First-principles data

r²SCAN run on SrMnFeC2 [I-4m2, #119] finished: imaginary part of the interband dielectric function at 0.5 eV = 21, imaginary part of the interband dielectric function at 0.75 eV = 26, imaginary part of the interband dielectric function at 1 eV = 15, imaginary part of the interband dielectric function at 1.25 eV = 13, imaginary part of the interband dielectric function at 1.5 eV = 16, imaginary part of the interband dielectric function at 2 eV = 14
r²SCAN run on YSc4In15 [P4/mmm, #123] finished: imaginary part of the interband dielectric function at 0.5 eV = 39, imaginary part of the interband dielectric function at 0.75 eV = 20, imaginary part of the interband dielectric function at 1 eV = 41, imaginary part of the interband dielectric function at 1.25 eV = 44, imaginary part of the interband dielectric function at 1.5 eV = 40, imaginary part of the interband dielectric function at 2 eV = 27
r²SCAN run on Ba2Pd4Ge3Sb [P-4m2, #115] finished: imaginary part of the interband dielectric function at 0.5 eV = 59, imaginary part of the interband dielectric function at 0.75 eV = 39, imaginary part of the interband dielectric function at 1 eV = 35, imaginary part of the interband dielectric function at 1.25 eV = 31, imaginary part of the interband dielectric function at 1.5 eV = 22, imaginary part of the interband dielectric function at 2 eV = 13
r²SCAN run on La2RhZn16 [R3m, #160] finished: imaginary part of the interband dielectric function at 3 eV = 12, imaginary part of the interband dielectric function at 5 eV = 7.4
r²SCAN run on LaPdAgIn [R3m, #160] finished: imaginary part of the interband dielectric function at 0.5 eV = 58, imaginary part of the interband dielectric function at 0.75 eV = 36, imaginary part of the interband dielectric function at 1 eV = 31, imaginary part of the interband dielectric function at 1.25 eV = 29, imaginary part of the interband dielectric function at 1.5 eV = 19, imaginary part of the interband dielectric function at 2 eV = 8.6
r²SCAN run on MgAu2Zn4 [P4_2/mnm, #136] finished: imaginary part of the interband dielectric function at 0.5 eV = 85, imaginary part of the interband dielectric function at 0.75 eV = 83, imaginary part of the interband dielectric function at 1 eV = 41, imaginary part of the interband dielectric function at 1.25 eV = 22, imaginary part of the interband dielectric function at 1.5 eV = 19, imaginary part of the interband dielectric function at 2 eV = 19
r²SCAN run on CeIn2 [Imma, #74] finished: imaginary part of the interband dielectric function at 3 eV = 15, imaginary part of the interband dielectric function at 5 eV = 7.9
r²SCAN run on SrAgAl3 [I4mm, #107] finished: imaginary part of the interband dielectric function at 3 eV = 17, imaginary part of the interband dielectric function at 5 eV = 4.1
r²SCAN run on Ca2Ru2Zn [Immm, #71] finished: imaginary part of the interband dielectric function at 0.5 eV = 6.9, imaginary part of the interband dielectric function at 0.75 eV = 23, imaginary part of the interband dielectric function at 1 eV = 19, imaginary part of the interband dielectric function at 1.25 eV = 15, imaginary part of the interband dielectric function at 1.5 eV = 15, imaginary part of the interband dielectric function at 2 eV = 19
r²SCAN run on Zr2NbAu [P4/mmm] finished: imaginary part of the interband dielectric function at 0.5 eV = 75, imaginary part of the interband dielectric function at 0.75 eV = 63, imaginary part of the interband dielectric function at 1 eV = 40, imaginary part of the interband dielectric function at 1.25 eV = 32, imaginary part of the interband dielectric function at 1.5 eV = 24, imaginary part of the interband dielectric function at 2 eV = 19
r²SCAN run on CeBe13 [Fm-3c, #226] finished: imaginary part of the interband dielectric function at 0.5 eV = 67, imaginary part of the interband dielectric function at 0.75 eV = 26, imaginary part of the interband dielectric function at 1 eV = 24, imaginary part of the interband dielectric function at 1.25 eV = 18, imaginary part of the interband dielectric function at 1.5 eV = 18, imaginary part of the interband dielectric function at 2 eV = 16
r²SCAN run on layered perovskite Na2Eu2Ti3O10 finished: imaginary part of the interband dielectric function at 3 eV = 0.28, imaginary part of the interband dielectric function at 5 eV = 4.1
r²SCAN run on Hf3TiN2 [Amm2, #38] finished: imaginary part of the interband dielectric function at 3 eV = 13, imaginary part of the interband dielectric function at 5 eV = 6.8
r²SCAN run on Mn2Fe4Al2C [P4/mmm, #123] finished: imaginary part of the interband dielectric function at 0.5 eV = 48, imaginary part of the interband dielectric function at 0.75 eV = 29, imaginary part of the interband dielectric function at 1 eV = 22, imaginary part of the interband dielectric function at 1.25 eV = 21, imaginary part of the interband dielectric function at 1.5 eV = 27, imaginary part of the interband dielectric function at 2 eV = 21
r²SCAN run on CaPdZn4 [F-43m, #216] finished: imaginary part of the interband dielectric function at 0.5 eV = 0.00, imaginary part of the interband dielectric function at 0.75 eV = 0.01, imaginary part of the interband dielectric function at 1 eV = 8.2, imaginary part of the interband dielectric function at 1.25 eV = 58, imaginary part of the interband dielectric function at 1.5 eV = 62, imaginary part of the interband dielectric function at 2 eV = 37
r²SCAN run on Ti2RhGe2 [P4/mbm] finished: imaginary part of the interband dielectric function at 3 eV = 16, imaginary part of the interband dielectric function at 5 eV = 9.7